Calculated properties

| Formula | Symmetry | System | Theory | Mean C–Al distance (defect C to 2 Al neighbours) [Å] | Total spin magnetic moment [μB] |
|---|---|---|---|---|---|
| wurtzite AlN | P63mc | C on N's site next to a vacancy of N, charge +2, Cs symmetry | r²SCAN | 1.875 | 0 |